Calculated properties

| Compound | Space group | Theory | Result |
|---|---|---|---|
| trigonal Pd3AuSn2 | P-3m1 | r²SCAN | bulk modulus 138 GPa |
| tetragonal Zr3Co2Ru | P4/mmm | r²SCAN | electrons per atom (filled shells, Zr 4d) 3.1; band centre from the Fermi level (filled shells, Zr 4d) -2.55 eV; electrons per atom (filled shells, Co 3d) 7.8; band centre from the Fermi level (filled shells, Co 3d) -2.47 eV; electrons per atom (filled shells, Ru 4d) 7.4; band centre from the Fermi level (filled shells, Ru 4d) -2.74 eV |
| cubic Sc3TlB | Pm-3m | r²SCAN | unscreened plasma energy of free electrons 2.84 eV; lowest plasmon 7.79 eV; sunlight absorbed by an opaque piece 52 %; daylight through a 10 nm film 28 %; mean interband ε2 from 800 to 2500 nm 22 |
| tetragonal Ca2Ir5InB2 | P4/mbm | r²SCAN | resistivity times mean free path along worst axis 21.2 ×10⁻¹⁶ Ω m² |
| monoclinic Ca3Ga4Ge4 | C2/m | r²SCAN | volume 21.9 Å³ per atom |
| orthorhombic Nb3Rh4Pd | Pmma | r²SCAN | interband ε2 (0.5 eV) 124; interband ε2 (0.75 eV) 86; interband ε2 (1 eV) 64; interband ε2 (1.25 eV) 49; interband ε2 (1.5 eV) 37; interband ε2 (2 eV) 32 |
| La5IrAu2N | Cmc21 | r²SCAN | mean Bader basin volume (La) 25.0 Å³; mean Bader basin volume (Ir) 32.8 Å³; mean Bader basin volume (Au) 38.6 Å³; mean Bader basin volume (N) 17.0 Å³ |
| tetragonal Fe3Au2 | I4/mmm | r²SCAN | elastic constant (C11) 190 GPa; elastic constant (C12) 143 GPa; elastic constant (C13) 145 GPa; elastic constant (C33) 190 GPa; elastic constant (C44) 69.7 GPa; elastic constant (C66) 57.7 GPa |